First-principles data

When rhombohedral HgBeS2 (space group R3m) is calculated with PET-OMat-S (machine-learned potential), the bulk modulus is 63 GPa.